1. cubic ZrTaNi₄ in F4̄3m: EAM (force field) bulk modulus 157 GPa
2. (100)-oriented orthorhombic AuCuZn₂ surface in Pmmn, slab thickness = 6.6 Å: hybrid DFT (HSE06) vacuum work function 4.60 eV
3. CdGeN2 in Pna21, (010) surface, 10.3 Å film: DFT (PBEsol) ionization energy 5.87 eV
4. triclinic Ti₄Ir₂Ru in P1̄: DFT (r2SCAN) (remark: doubtful: the average over energy may be far from the value at the Fermi level itself, and can even change the other way) density of states within about 0.4 eV of the Fermi energy 0.605 states/eV per atom
5. NiAs-type magnesium selenide, neutral Se vacancy, 36-atom host supercell, Se-rich regime: LAK (remark: doubtful: it includes the strain energy of another functional's geometry) defect formation enthalpy ΔHf 4.41 eV
6. β-diniobium carbide, Mg incorporated on the Nb sublattice, sublattice concentration 1/18: DFT (r2SCAN) density of states within about 0.4 eV of the Fermi energy 0.469 states/eV per atom
7. (010)-oriented monoclinic Cs₄RuO₄ surface in C2/m, slab thickness = 9.9 Å: DFT (PBEsol) (remark: doubtful: the gap is so narrow that the bands may be crossed or inverted) theoretical band gap Eg 0.04 eV
8. rhombohedral Co₄NiCu₃ in R3̄m, neutral Co vacancy (next to 6 Co, 4 Cu and 2 Ni), 32 atoms per supercell: DFT (r2SCAN) density of states within about 0.4 eV of the Fermi energy 0.811 states/eV per atom, spin polarisation near the Fermi level -67.24 %, total spin moment per cell 29.79 μ_B, maximum spin magnetic moment on a single atom 2.007 μ_B
9. hexagonal HfZrAsP in P6₃mc, Ti incorporated on the Zr sublattice, sublattice concentration 1/8: DFT (r2SCAN) substitution energy 0.72 eV
10. (110)-oriented tetragonal HgZnO₂ surface in I4̄2d, slab thickness = 7.0 Å: DFT (PBEsol) theoretical minimum direct band gap 1.310 eV
11. (010)-oriented orthorhombic Ti₃B₄ surface in Immm, slab thickness = 8.1 Å: MS-B86bl vacuum work function 4.14 eV
12. Pd₂AgGa, slab cut parallel to the (110) plane, ca. 8 Å thick, outermost silver exchanged for lithium: DFT (PBEsol) vacuum work function 4.33 eV
13. tetragonal Li₂MgGeTe₄ in I4̄, neutral Ge vacancy, 32-atom simulation cell, with respect to the elemental phases: AM05 (remark: doubtful: it includes the strain energy of another functional's geometry) defect formation enthalpy ΔHf 2.56 eV
14. orthorhombic Zr₅Ga₂Sb in Fmmm, neutral Ga-on-Zr antisite (11-fold site), 32-atom simulation cell, with respect to the elemental phases: PET-OMAD-S (machine-learned potential) defect formation enthalpy ΔHf 1.00 eV
15. monoclinic Zn₂Sn₂P₃Sb in C2, neutral P vacancy (site 1 of 2), 32 atoms per supercell: DFT (r2SCAN) average outward breathing displacement of the defect's nearest neighbours 0.049 Å, greatest distance moved by any host atom 0.443 Å
16. wolframite-type GaTaO4 in P2/c, Rh substituting for Ga, 1 in 4: DFT (r2SCAN) cell parameter a 4.579 Å, b-axis length 5.603 Å, c 5.009 Å, mean dopant-site bond length (CN = 6) 2.031 Å, per-atom volume change ΔV/V0 1.031 %
17. (010)-oriented monoclinic CuCd₂GaS₄ surface in Cm, slab thickness = 5.8 Å: DFT-LDA ionization energy 5.21 eV
18. tetragonal cupric oxide (CuO) in P4₂/mmc, Au incorporated on the Cu sublattice, sublattice concentration 1/16: BEEF-vdW (remark: doubtful: it includes the strain energy of another functional's geometry) substitution energy 1.34 eV
19. (100)-oriented monoclinic Ca₃Mg₂Al₇ surface in C2/m, slab thickness = 13.8 Å: DFT-LDA (remark: doubtful: it includes the strain energy of another functional's geometry) surface energy σ 0.96 J/m^2
20. monoclinic CaNi₅Al₇ in C2, Ga incorporated on the Al sublattice (next to 6 Al and 4 Ni), sublattice concentration 1/14: DFT (PBEsol) substitution energy 0.07 eV
21. monoclinic potassium dichloroiodate (KICl₂) in C2/c, (001) facet, slab thickness = 13.0 Å: r²SCAN+D3(BJ)-ATM+SOC ionization energy 6.53 eV
22. (101̄0)-oriented trigonal Ti₃TaSn₂ surface in P3̄m1, slab thickness = 4.0 Å: r²SCAN+SOC vacuum work function 4.45 eV
23. (010)-oriented monoclinic CrPd₂Au₆ surface in C2/m, slab thickness = 6.0 Å: WC (remark: not the ground state) theoretical band gap Eg 0.00 eV
24. L12 AuCu₃, Hf incorporated on the Cu sublattice, sublattice concentration 1/24: r²SCAN+SOC density of states within about 0.4 eV of the Fermi energy 0.313 states/eV per atom